GaTi2P (Cmcm), keeping the Zr2GaP lattice
functional: r2SCAN+SOC
density of states within about 0.2 eV of the Fermi level: 0.708 states/eV per atom

Au6PdHg (I4/mmm)
functional: LDA
remark: doubtful
density of states within about 0.2 eV of the Fermi level: 0.320 states/eV per atom

Al3Rh2Mn (P4/mmm), keeping the MnCo2Al3 lattice
functional: r2SCAN+SOC
density of states within about 0.2 eV of the Fermi level: 0.332 states/eV per atom
largest spin moment on one atom: 1.856 μB
largest orbital moment on one atom, in size: 0.024 μB

InAgPdCo (Pmmm), +1.5% [001]/[010] shear strain
functional: vdW-DF-C09
remark: doubtful: it relaxed to a cell whose proportions differ from the given one's by over 8%
density of states within about 0.2 eV of the Fermi level: 0.936 states/eV per atom
mean Fermi velocity: 2.007 10⁵ m/s
spin polarisation near the Fermi level: -72.61 %
largest spin moment on one atom: 1.132 μB
energy relative to the unstrained cell: 0.625 meV/atom
shear stress: 0.775 GPa

NbW3 (Pmm2)
functional: PBEsol
remark: doubtful
density of states within about 0.2 eV of the Fermi level: 0.705 states/eV per atom

Fe5Ga (Cmmm), +1.6% biaxial strain in the (001) plane
functional: PBEsol
density of states within about 0.2 eV of the Fermi level: 0.927 states/eV per atom
spin polarisation near the Fermi level: -13.73 %
largest spin moment on one atom: 2.358 μB
energy relative to the unstrained cell: 2.651 meV/atom
mean in-plane stress, positive in tension: 2.153 GPa

BaCu2Al (R-3m), +2.25% uniaxial strain along [0001], other dimensions held
functional: optB86b-vdW
density of states within about 0.2 eV of the Fermi level: 0.519 states/eV per atom
mean Fermi velocity: 5.737 10⁵ m/s

Co3CdGe2 (P6/mmm)
functional: r2SCAN+rVV10
density of states within about 0.2 eV of the Fermi level: 0.553 states/eV per atom
largest spin moment on one atom: 1.175 μB

AuCrSc2C (P4/mmm), external pressure of 4 GPa
functional: HSE12s
density of states within about 0.2 eV of the Fermi level: 0.364 states/eV per atom
spin polarisation near the Fermi level: -32.80 %

vanadium monohydride (Cccm)
functional: PBEsol
density of states within about 0.2 eV of the Fermi level: 0.335 states/eV per atom
mean Fermi velocity: 4.229 10⁵ m/s
Drude plasma energy (mean over directions): 4.952 eV
resistivity times mean free path, ρλ (mean over directions): 10.26 10⁻¹⁶ Ω m²

Li2ScSb (P4/mmm)
functional: PBEsol
density of states within about 0.2 eV of the Fermi level: 0.351 states/eV per atom
mean Fermi velocity: 3.964 10⁵ m/s
shear modulus (Hill average): 38.43 GPa
Young's modulus (Hill average): 90.32 GPa
elastic constant C11: 107.8 GPa
elastic constant C12: 53.12 GPa

Zr3HfP2 (I4mm)
functional: BLYP
density of states within about 0.2 eV of the Fermi level: 0.605 states/eV per atom

white tin (tin), (110) plane strained biaxially by -1%
functional: PBEsol+D3(BJ)
density of states within about 0.2 eV of the Fermi level: 0.436 states/eV per atom
mean Fermi velocity: 13.41 10⁵ m/s
Drude plasma energy (mean over directions): 9.423 eV
resistivity times mean free path, ρλ (mean over directions): 8.127 10⁻¹⁶ Ω m²
energy relative to the unstrained cell: 1.968 meV/atom
mean in-plane stress, positive in tension: -1.245 GPa

GaY2La (P4/mmm)
functional: rev-vdW-DF2
density of states within about 0.2 eV of the Fermi level: 0.943 states/eV per atom
mean Fermi velocity: 3.242 10⁵ m/s

InAgHf (P6_3/mmc)
functional: HISS
density of states within about 0.2 eV of the Fermi level: 0.490 states/eV per atom

hcp gold
functional: LDA
density of states within about 0.2 eV of the Fermi level: 0.296 states/eV per atom
mean Fermi velocity: 12.95 10⁵ m/s

iridium monoboride (Cmcm)
functional: PBEsol
density of states within about 0.2 eV of the Fermi level: 0.119 states/eV per atom
Drude plasma energy (mean over directions): 3.630 eV
resistivity times mean free path, ρλ (mean over directions): 28.63 10⁻¹⁶ Ω m²
energy relative to the P4/nmm structure: -5.16 meV/atom

RuLaAsO (P4/nmm)
functional: HSE06
density of states within about 0.2 eV of the Fermi level: 0.159 states/eV per atom

SnGaYAl (Pmmm)
functional: r2SCAN+rVV10
remark: doubtful
density of states within about 0.2 eV of the Fermi level: 0.291 states/eV per atom

Cu4TiAgPt4 (Pmmm), external pressure of 10 GPa
functional: PBEsol
density of states within about 0.2 eV of the Fermi level: 0.491 states/eV per atom

3R-niobium diselenide (R3m), (0001) plane strained biaxially by -0.5%
functional: LDA
density of states within about 0.2 eV of the Fermi level: 0.864 states/eV per atom
mean Fermi velocity: 2.680 10⁵ m/s
energy relative to the unstrained cell: 0.686 meV/atom
mean in-plane stress, positive in tension: -0.987 GPa

TiWGe2Si2 (F222)
functional: PBEsol
density of states within about 0.2 eV of the Fermi level: 0.434 states/eV per atom
shear modulus (Hill average): 109.2 GPa
Young's modulus (Hill average): 269.6 GPa
Drude plasma energy (mean over directions): 3.617 eV
resistivity times mean free path, ρλ (mean over directions): 17.66 10⁻¹⁶ Ω m²
Poisson's ratio (Hill average): 0.235

PdIn2 (I4/mcm), -1.6% biaxial strain in the (100) plane
functional: r2SCAN+rVV10+SOC
density of states within about 0.2 eV of the Fermi level: 0.365 states/eV per atom

Ga5Zn3 (R-3m)
functional: r²SCAN
density of states within about 0.2 eV of the Fermi level: 0.309 states/eV per atom

B3GaP4 (P3m1)
functional: r2SCAN+D4+SOC
density of states within about 0.2 eV of the Fermi level: 0.065 states/eV per atom

Sr3CaLi2 (P4/mmm)
functional: r2SCAN+D4
density of states within about 0.2 eV of the Fermi level: 1.000 states/eV per atom

Ni2ZrSi2 (I4/mmm), -2.25% (110) biaxial strain, out-of-plane dimension fixed
functional: r²SCAN
density of states within about 0.2 eV of the Fermi level: 0.521 states/eV per atom
energy relative to the unstrained cell: 19.94 meV/atom
mean in-plane stress, positive in tension: -11.11 GPa

AuPt5 (P4/mmm), (001) plane strained biaxially by -1.2%
functional: BEEF-vdW
density of states within about 0.2 eV of the Fermi level: 1.522 states/eV per atom
mean in-plane stress, positive in tension: -2.119 GPa

V3NbPt4 (I4/mmm), keeping the Co4NbV3 lattice
functional: HSE06
density of states within about 0.2 eV of the Fermi level: 0.447 states/eV per atom

Ta5Pt (Cmmm)
functional: PBEsol
density of states within about 0.2 eV of the Fermi level: 0.764 states/eV per atom
shear modulus (Hill average): 80.71 GPa
Young's modulus (Hill average): 216.7 GPa
Drude plasma energy (mean over directions): 5.261 eV
resistivity times mean free path, ρλ (mean over directions): 9.245 10⁻¹⁶ Ω m²
Poisson's ratio (Hill average): 0.342

Si3C (Imm2), keeping the Ge3C lattice
functional: r²SCAN
density of states within about 0.2 eV of the Fermi level: 0.071 states/eV per atom

MnCoCaGe2 (I-4m2)
functional: PBEsol
density of states within about 0.2 eV of the Fermi level: 0.506 states/eV per atom
spin polarisation near the Fermi level: -21.10 %
shear modulus (Hill average): 55.90 GPa
Young's modulus (Hill average): 141.3 GPa
elastic constant C11: 163.8 GPa
elastic constant C12: 53.29 GPa